Simulation summary

- Bi(NMe2)3 adsorbed on bare Cu(111), coverage 0.67 per nm², intact: vdW-DF2 (remark: partly dissociated, with a bond stretched by over 18%; at best metastable, as a reacted form is lower in r2SCAN+rVV10) shortest adsorbate–surface Bi–Cu distance 2.83 Å